Crystal, Space group, Method, Remark, Alloy formation enthalpy from the P6222 parent compounds MoSn2 and WSn2 [meV/atom]
orthorhombic Mo2WSn6, "C222, no. 21", r²SCAN+rVV10, doubtful: it includes the strain energy of another functional's geometry, -2.610
orthorhombic MoW2Sn6, "C222, no. 21", DFT-r2SCAN, -, -2.954